DFT results

Crystal	Case	Functional	Remark	Result
the reaction CH3C(O)CHC(CH2)O* → CH3C(O)CHCCH2* + O* on Si-terminated NiSi2(111)	-	r2SCAN+rVV10//rev-vdW-DF2	the same calculation in rev-vdW-DF2 missed its lab check; the surface itself rearranges	activation barrier from the adsorbed reactant 0.73 eV
clean (0001) surface of ruthenium in comparison with amorphous Al$_{2}$O$_{3}$ bearing 7.2 OH per square nanometer	initial uptake of (1-ethyl-1,4-cyclohexadiene)(ethylbenzene)ruthenium with no inhibitor, at 10 Pa precursor	transition-state theory on optB88-vdW//r2SCAN+rVV10 (no better than guessing on published processes)	r2SCAN+rVV10 missed its lab check on sticking probabilities; first steps on ideal surfaces, not a film's selectivity; one patch of a glass that a learned potential made; the limits are for a further step that takes 1 s or no time; the slab has a lower form; this approach missed its lab check on selectivity; uptake on Al2O3 may be too low; uptake on Ru(0001) may be too high	lower limit of log10 of the uptake rate on Ru(0001) over that on Al2O3 (150 °C) 0.0; lower limit of log10 of the uptake rate on Ru(0001) over that on Al2O3 (250 °C) 7.8; lower limit of log10 of the uptake rate on Ru(0001) over that on Al2O3 (350 °C) 7.6; upper limit of log10 of the uptake rate on Ru(0001) over that on Al2O3 (150 °C) 15.1; upper limit of log10 of the uptake rate on Ru(0001) over that on Al2O3 (250 °C) 16.1; upper limit of log10 of the uptake rate on Ru(0001) over that on Al2O3 (350 °C) 16.4
gaseous C9H27B3N6 (SMILES CN(C)B1N(C)B(N(C)C)N(C)B(N(C)C)N1C)	from the crystal with space group P-1, 2 formula units per primitive cell	rev-vdW-DF2	-	dipole moment 0.76 D; mean B-N bond length 1.451 Å
O dangling bond (backed by one Si) with added H near the interface of SiO2 on Si(001) (model 4)	within non-crystalline SiO$_{2}$, 3.1 Å from interface no. 2	DFT-r2SCAN	one site in one model; a lower structure may be missing; the same calculation in HSE06 missed its lab check	passivation reaction energy (negative if exothermic) exchanging atoms with H2 molecules (Fermi level at mid-gap of Si) -1.59 eV